Simulation summary

At the LDA level, V-doped polar orthorhombic (Pca2_1) HfO2 with V on 12.5% of the cation sites and compensating vacancies on 3.12% of the cation sites (stress-free, Hf27V4O64 SQS supercell, one configuration) (remark: not checked against measurements) shows a mean high-frequency relative permittivity of 5.58.

According to PBEsol, Cd-doped m-HfO2 (P21/c), 9.38 cat% Cd, with 4.69% compensating O vacancies (stress-free, Hf29Cd3O61 SQS supercell, one configuration) (remark: not checked against measurements) has a mean high-frequency relative permittivity of 4.89.

At the LDA level, monoclinic (P21/c) ZrO2 with Gd on 3.12% and Ga on 3.12% of cation sites and compensating vacancies on 1.56% of O sites (stress-free, Zr30GdGaO63 SQS supercell, one configuration) (remark: not checked against measurements) shows a mean high-frequency relative permittivity of 5.22.

According to r2SCAN+rVV10, tetragonal (P42/nmc) Hf0.5Zr0.5O2:La with La at a cation-site fraction of 6.25% and compensating V_O at an O-site fraction of 1.56% (epitaxially strained to the (001) plane of the polar phase at -3% biaxial strain, in its own lowest-energy orientation, single Hf15Zr15La2O63 SQS) (remark: not checked against measurements; the tetragonal cell is distorted, and is tetragonal only on average) has a mean high-frequency relative permittivity of 4.87.

According to LDA, monoclinic (P21/c) ZrO2 with Al on 3.12% of the cation sites, Gd on 3.12% of the cation sites and compensating vacancies on 1.56% of the O sites (stress-free, one quasi-random Zr30AlGdO63 cell) (remark: not checked against measurements) has a mean high-frequency relative permittivity of 5.21.

At the r2SCAN level, tetragonal (P42/nmc) Hf0.5Zr0.5O2 with Ce on 6.25% of the cation sites (clamped to the polar phase's (001) plane at -3% biaxial strain, in its own lowest orientation, one quasi-random Hf15Zr15Ce2O64 cell) (remark: not checked against measurements) shows a mean high-frequency relative permittivity of 5.04.

At the LDA level, tetragonal (P42/nmc) ZrO2:Sc with Sc at a cation-site fraction of 12.5% and compensating V_O at an O-site fraction of 3.12% (stress-free, Zr28Sc4O62 SQS supercell, one configuration) (remark: not checked against measurements) shows a mean high-frequency relative permittivity of 5.50.

According to r2SCAN+rVV10, tetragonal (P42/nmc) HfO2:Pr with Pr at a cation-site fraction of 12.5% and compensating V_O at an O-site fraction of 3.12% (stress-free, Hf28Pr4O62 SQS supercell, one configuration) (remark: not checked against measurements; the tetragonal cell is distorted, and is tetragonal only on average; the cell is held, and may deform if free) has a mean high-frequency relative permittivity of 4.70.